First-principles data

Crystal  Space group  System  Theory  Remark  Result
AuAlTe₂  Ibam, No. 72  promethium substitutional on gold (PmAu)  hybrid DFT (HSE06)  further charges may be stable; 4f levels left out  transition level above valence band (+2/+1) 0.98 eV; transition level below conduction band (+2/+1) 0.42 eV
SnS  Cmcm  neutral Sn vacancy, Sn-rich  r²SCAN+rVV10  -  unrelaxed formation energy 2.61 eV; change of net moment 0.0 μB
tetragonal CsAuI3 perovskite  I4/mmm  (001) surface, ending in half a plane of Cs over I  r²SCAN+rVV10  -  surface energy 0.24 J/m2
α-MgSO₄  -  vanadium substitutional on magnesium  hybrid DFT (HSE06)  -  transition level above valence band (+2/+1) 0.39 eV; transition level below conduction band (+2/+1) 7.40 eV; transition level above valence band (+1/0) 3.03 eV; transition level below conduction band (+1/0) 4.76 eV
Mg₂SnGeP₄(101)  I4̄, No. 82  terminated by a half layer of P over Mg, P and Sn, from the bulk band edges  hybrid DFT (HSE06)  -  ionization energy 5.21 eV
Al₄SnO₇(100)  Pmn2₁, No. 31  terminated by a half layer of SnO over AlO, from the bulk band edges  hybrid DFT (HSE06)  -  electron affinity 2.08 eV
příbramite (CuSbSe₂)  Pnma, No. 62  neutral missing copper atom (VCu), in the copper-rich limit  r²SCAN+rVV10  -  defect formation energy 0.23 eV
SmNiO3  Pnma  -  DFT (r2SCAN)  -  nearest neighbours (Ni–O) 1.93 Å; nearest neighbours (Sm–O) 2.32 Å
ordered Cd₀.₂₅Zn₀.₇₅Te  P4̄3m, No. 215  hydrogen in an interstitial position (Hᵢ), optimal growth conditions for forming the defect  r²SCAN+rVV10 with HSE06 band edges  -  formation energy with Fermi level at valence band top (charge +1) 1.22 eV; formation energy with Fermi level at valence band top (charge -1) 3.25 eV
SnSe₂  R3̄m, No. 166  neutral missing tin atom (VSn), in the tin-rich limit  r²SCAN+rVV10  ends as Se on Sn's site beside a vacancy of Se  defect formation energy 2.95 eV
Y₅Ge₃O(112̄2)  P6₃/mcm, No. 193  terminated by Y₂Ge over 2 Ge  DFT (r2SCAN)  -  work function 3.15 eV
ordered Hf₀.₅Zr₀.₅O₂  Pc, No. 7  silicon–strontium complex (SiHf–SrHf), ordered alloy structure  hybrid DFT (HSE06)  -  binding energy (positive if they attract) (Si_Hf(0) + Sr_Hf(-2) → Si_Hf–Sr_Hf(-2)) 0.79 eV
YTaN2  Pnma  neutral Y vacancy, Y-rich  DFT (r2SCAN)  -  unrelaxed formation energy 5.28 eV; change of net moment 0.0 μB
hafnon (HfSiO₄)  -  nitrogen–yttrium complex (NO–YHf)  hybrid DFT (HSE06)  -  net spin moment (charge 0) 2 μB; net spin moment (charge -1) 1 μB; net spin moment (charge -2) 0 μB
MgRh₆As₄(101̄1)  P6̄m2, No. 187  terminated by As over 2 Rh  DFT (r2SCAN)  -  work function 4.82 eV
BaLaAgSe2S  Cmcm  N on Se's site, in the growth that favours it most  r²SCAN+rVV10 with HSE06 band edges  further charges may be stable  formation energy with Fermi level in mid gap 3.50 eV
Sr2Ge3O8  C2/m  C on O's site, site 4i at 0.09 0 0.4  r²SCAN with HSE06 band edges  -  unpaired electrons (charge +4) 0.00; unpaired electrons (charge +2) 0.00; unpaired electrons (charge +1) 1; unpaired electrons (charge 0) 0.00; unpaired electrons (charge -1) 1; unpaired electrons (charge -2) 0.00
bixbyite Sc₂O₃  -  sodium diffusing interstitially, q=+1  hybrid DFT (HSE06)  this method missed its lab check  migration barrier (in all three dimensions) 1.50 eV
AgPdZr₂F₁₁(111̄)  C2/m, No. 12  terminated by F over F and Zr, from the bulk band edges  DFT (r2SCAN)  -  electron affinity 5.32 eV
monoclinic ZrO2  P21/c  C on O's site next to Si on Zr's site  hybrid DFT (HSE06)  shallow levels aren't counted  lowest stable charge -2 e
Sr2InNbO6  P21/c  Sn on In's site  r²SCAN with HSE06 band edges  -  transition level above valence band (+1/0) 4.47 eV; transition level below conduction band (+1/0) 0.81 eV
Sr₂CoTaO₆  Fm3̄m, No. 225  -  DFT (r2SCAN)  -  nearest neighbours (Co–O) 1.91 Å; nearest neighbours (Ta–O) 1.97 Å; nearest neighbours (Sr–O) 2.75 Å
BaNi₂S₄(010)  P2₁/m, No. 11  terminated by a half layer of NiS₂ over BaNiS₂, from the bulk band edges  hybrid DFT (HSE06)  -  electron affinity 4.02 eV
beta-InSe  P6₃/mmc, No. 194  chlorine substitutional on selenium (ClSe)  r²SCAN+rVV10 with HSE06 band edges  further charges may be stable  transition level above valence band (+1/-1) 1.14 eV; transition level below conduction band (+1/-1) 0.06 eV